1. [HfF(OH)5]2- in aqueous media, octahedrally coordinated, singlet spin state: ωB97M-V/SMD//B3LYP-D4 with no outer waters WBI(Hf–F) 0.55, min. Hf–O(hydroxo) Wiberg bond order (WBO) 0.62, maximum Hf–OH Wiberg bond index 0.65